At the r2SCAN ΔSCF level, H at an interstitial site next to an O vacancy defect ($\mathrm{H_{i}}$–$\mathrm{Vac_{O}}$) in monoclinic InGaZnO$_4$ (#10) (Ga and Zn ordered in rows, charge +1, on the O site with 2 Ga at 1.88 to 2.15 Å and 2 Zn at 1.97 Å, atom: O with 2 Ga at 1.87 to 1.96 Å and 2 Zn at 2.05 to 2.20 Å, 2.6 Å from the defect) (remark: such values missed their lab check) shows a core-level O 1s binding-energy shift (relative to the same site in the perfect crystal) of 0.75 eV, a core-level O 1s binding-energy shift (relative to the mean over O's sites in the perfect crystal) of 1.01 eV, an initial-state part of the O 1s shift (relative to the same site in the perfect crystal) of 0.87 eV and a final-state (screening) part of the O 1s shift (relative to the same site in the perfect crystal) of -0.12 eV.